| Crystal | Symmetry | Case | Functional | Work function [eV] | expt. |
|---|---|---|---|---|---|
| Zn4Ca2Sr | Immm, #71 | (011) face, top layer Zn, then Ca | r2SCAN meta-GGA | 3.34 | - |
| N-niobium(V) oxide | - | (30-1) face, top layer O, then NbO2 | r2SCAN meta-GGA | 5.78 | - |
| C40 CrSi2 | P6222 | (10-10) surface, ending in Cr over 2 Si | r2SCAN meta-GGA | 3.84 | CrSi2 (P6222): work function 3.7 eV |
| Au2AgCuMg2Sc2 | P-4m2, #115 | (101) face, top layer 2 Mg, then 2 Au | r2SCAN meta-GGA | 3.47 | - |
| PtBaGe3 | I4mm, #107 | (101) face, top layer Ba, then Ge and Pt | r2SCAN meta-GGA | 1.66 | - |
| tetragonal Sn3Ru2 | - | (102) face, top layer a half layer of Sn, then Sn and Sn | r2SCAN meta-GGA | 4.38 | - |
| GaCo4Mn2Si | R-3m, #166 | (10-11) face, top layer Mn, then Co and Si | r2SCAN meta-GGA | 3.91 | - |
| Sr2PtCuP2 | P-6m2 | (0001) surface, ending in half a plane of Sr over CuP | r2SCAN meta-GGA | 2.00 | - |
| SnMgTb | I4/mmm, #139 | (110) face, top layer a half layer of Mg, then TbSn | r2SCAN meta-GGA | 3.85 | - |
| Ni2ScSi2 | I4/mmm, #139 | (001) face, top layer Sc, then Si | r2SCAN meta-GGA | 3.18 | - |
| Ni2CsF6 | Fd-3m, #227 | (100) face, top layer 2 F (out of CsF4), then F | r2SCAN meta-GGA | 7.57 | - |
| La3PdAl3Ge2 | P-62m | (11-20) surface, ending in 2 Al over PdGe2 | r2SCAN meta-GGA | 4.10 | - |